Calculated properties

Compound; Space group; Method; Auxiliary-field quantum Monte Carlo correction to the volume [%]
ZrSn2O6; P-31m; AFQMC on the volume (against r2SCAN); -1.1
BeN2W; P63mc; AFQMC on the volume (against r2SCAN); -0.7
AgCsMoS4; I-4; AFQMC on the volume (against r2SCAN+rVV10); -0.2
Ge3Mg2O8; C2/m; AFQMC on the volume (against r2SCAN); 0.1